First-principles data

rhodium (Rh) (space group Fm-3m, no. 225), cleavage through a sheet of Ir on Rh sites in the (111) plane, 4.0 Ir atoms/nm² (1 per 4 primitive surface cells), charge-neutral supercell, cleaved between atomic layers 2.19 Å apart by r2SCAN meta-GGA (remark: this method missed its lab check) → change in relaxed work of separation per Ir atom (bulk-to-surface segregation energy, negative if embrittling) 0.12 eV, relative change in relaxed work of separation with respect to the pure crystal 1.7 %